Simulation summary

## O vacancy at the 180° domain boundary on the (010) plane in polar Pca2₁ HfO2, with the tetragonal pattern reversed and the polar layers in register, which is locally Pbca, at +1% biaxial strain across the polar axis, charge 0, defect at (0.25, 0.75, 0.25) of the non-polar parent's cell, 3-fold O site, one defect per 53 Å² of wall
LDA on r²SCAN+rVV10 geometries results
remark: not checked against measurements
defect–wall interaction energy, with attraction counted as positive: 0.015 eV
absolute value of the defect energy difference between the two domains: 0.001 eV

## a vacancy of Zn at the 180° domain wall on (21-30) in wurtzite ZnO, an IDB* with a kink every 2½ cells, whose step moves those kinks, charge -2, one defect per 89 Å² of wall
HSE06 on r²SCAN+rVV10 geometries results
remark: not checked against measurements; uncorrected for its images' field, which can attract the wall
defect–wall interaction energy, with attraction counted as positive: 0.328 eV
absolute value of the defect energy difference between the two domains: 0.001 eV

## Ga substituting for Al at the 180° domain wall on (21-30) in wurtzite AlN, an IDB* with a kink every 2½ cells, whose step moves those kinks, charge 0, one defect per 123 Å² of wall
LDA on r²SCAN+rVV10 geometries results
remark: not checked against measurements
defect–wall interaction energy, with attraction counted as positive: 0.001 eV
absolute value of the defect energy difference between the two domains: 0.000 eV

## Al_Hf–V_O complex at the 180° (010) domain wall in orthorhombic Pca2_1 HfO2, with the tetragonal pattern reversed and the polar layers in register, which is locally Pbca, charge +1, defect at (0, 0, 0) and (0.25, -0.25, -0.25) of the non-polar parent's cell, 3-fold O site, one defect per 53 Å² of wall
PBEsol on r²SCAN+rVV10 geometries results
remark: not checked against measurements; uncorrected for its images' field, which can attract the wall
defect–wall interaction energy, with attraction counted as positive: -0.004 eV
absolute value of the defect energy difference between the two domains: 0.710 eV

## Si_Hf–V_O complex at the 180° (010) domain wall in orthorhombic Pca2_1 Hf0.5Zr0.5O2, with the tetragonal pattern reversed and the polar layers in register, which is locally Pbca, cations ordered in planes that alternate along c, charge 0, defect at (0, 0, 0) and (0.25, -0.25, 0.25) of the non-polar parent's cell, 3-fold O site, one defect per 53 Å² of wall
LDA on r²SCAN+rVV10 geometries results
remark: not checked against measurements; the defect partly reverses its neighbours
defect–wall interaction energy, with attraction counted as positive: -0.023 eV
absolute value of the defect energy difference between the two domains: 0.001 eV